Calculated properties

The (101) surface of MnCo5 (P4/mmm) (4.7 Å film) was studied in DFT-PBEsol, where its surface energy equals 3.01 J/m2. A (100)-oriented surface of CuPtFe (#44) (4.0 Å film) was studied in EAM (force field), where its surface energy equals 2.62 J/m2.